DFT results

At the r2SCAN molecular dynamics level, a recoiling B atom in BN (hexagonal BN structure, bonded to 3 N, 192-atom cell at 0 K, at r2SCAN+rVV10's lattice, kicked along [-0.54 -0.46 1 0.4], 43° from pointing at a bonded neighbour, on a line that passes 0.8 Å from the B atom 5.0 Å ahead, one trajectory after a recoil of 32.6 eV) shows a kinetic energy of the primary knock-on atom at 2.33 fs of 26.98 eV, a kinetic energy of the primary knock-on atom at 3.29 fs of 23.71 eV, a kinetic energy of the primary knock-on atom at 4.83 fs of 21.18 eV, a kinetic energy of the primary knock-on atom at 7.09 fs of 18.49 eV, a kinetic energy of the primary knock-on atom at 10.13 fs of 15.09 eV and a kinetic energy of the primary knock-on atom at 15.65 fs of 11.47 eV.

According to r2SCAN molecular dynamics, the C recoil in silicon carbide [P63mc, No. 186] (4H stacking, 192-atom box at 0 K, single recoil event with 97.2 eV transferred to an atom bound to 4 silicon atoms on one of the crystallographically distinct sites, knock-on direction tilted about 3° from [0001] and 68° from aiming at a bonded neighbour, with the Si atom 3.1 Å ahead lying 0.2 Å off the recoil line) has a kinetic energy of the primary knock-on atom at 23.91 fs of 10.03 eV, a kinetic energy of the primary knock-on atom at 35.94 fs of 0.86 eV, a kinetic energy of the primary knock-on atom at 55.07 fs of 1.35 eV, a kinetic energy of the primary knock-on atom at 81.55 fs of 0.47 eV, a kinetic energy of the primary knock-on atom at 120.92 fs of 0.65 eV and a kinetic energy of the primary knock-on atom at 180.2 fs of 1.08 eV.

At the r2SCAN molecular dynamics level, the Al recoil in aluminum arsenide [F-43m, No. 216] (E_recoil = 10.9 eV, single run, T = 0 K, N = 144 atoms, CN = 4 (As), PKA direction [-1 1 0.2], 43° off the PKA→As bond vector, impact parameter b = 0.6 Å to Al 4.0 Å ahead) shows a kinetic energy of the primary knock-on atom at 407.23 fs of 0.24 eV.

According to r2SCAN molecular dynamics, the O recoil in hafnium oxide (monoclinic baddeleyite, a < b < c, β = 99°, bonded to 3 Hf, 192-atom supercell at 0 K, recoil along [1 -0.98 0.34], 17° from pointing at a bonded neighbour, impact parameter 0.6 Å to the Hf atom 2.0 Å ahead, single trajectory at 42.8 eV recoil energy) (remark: the pseudopotentials are a few % off in the closest collision) has a kinetic energy of the primary knock-on atom at 27.67 fs of 8.66 eV, a kinetic energy of the primary knock-on atom at 41.05 fs of 7.24 eV, a kinetic energy of the primary knock-on atom at 62.67 fs of 0.86 eV, a kinetic energy of the primary knock-on atom at 94.01 fs of 0.92 eV, a kinetic energy of the primary knock-on atom at 140.43 fs of 0.09 eV and a kinetic energy of the primary knock-on atom at 208.37 fs of 0.04 eV.

According to r2SCAN molecular dynamics, the As recoil in InGaAs2 (CuAu-ordered zinc blende, struck atom bonded to 2 Ga and 2 In, 144-atom supercell at 0 K, kick about 3° off [111] and 70° off the nearest bond, aimed 2.2 Å wide of the As atom 3.3 Å ahead, single trajectory following a 9.95 eV recoil) has a kinetic energy of the primary knock-on atom at 7.44 fs of 9.44 eV, a kinetic energy of the primary knock-on atom at 9.72 fs of 9.17 eV, a kinetic energy of the primary knock-on atom at 12.04 fs of 8.90 eV, a kinetic energy of the primary knock-on atom at 19.2 fs of 8.10 eV, a kinetic energy of the primary knock-on atom at 26.71 fs of 7.36 eV and a kinetic energy of the primary knock-on atom at 40.22 fs of 5.60 eV.

According to r2SCAN molecular dynamics, a recoiling S atom in WS2 (2H polytype, bonded to 3 W, 150-atom cell at 0 K, at r2SCAN+rVV10's lattice, kicked about 3° off [000-1], 128° from pointing at a bonded neighbour, on a line that passes 0.2 Å from the W atom 4.7 Å ahead, one trajectory after a recoil of 9.09 eV) has a kinetic energy of the primary knock-on atom at 42.52 fs of 0.42 eV, a kinetic energy of the primary knock-on atom at 58.44 fs of 0.14 eV, a kinetic energy of the primary knock-on atom at 90.29 fs of 0.46 eV, a kinetic energy of the primary knock-on atom at 132.76 fs of 0.03 eV, a kinetic energy of the primary knock-on atom at 196.1 fs of 0.10 eV and a kinetic energy of the primary knock-on atom at 296.95 fs of 0.49 eV.

At the r2SCAN molecular dynamics level, a recoiling Te atom in Sb2Te3 (tetradymite structure, bonded to 6 Sb, 140-atom cell at 0 K, at r2SCAN+rVV10's lattice, kicked along [-0.35 1 -0.65 0.03], 36° from pointing at a bonded neighbour, on a line that passes 0.9 Å from the Te atom 4.2 Å ahead, one trajectory after a recoil of 10.9 eV) shows a kinetic energy of the primary knock-on atom at 880.35 fs of 0.48 eV and a kinetic energy of the primary knock-on atom at 1322.85 fs of 0.02 eV.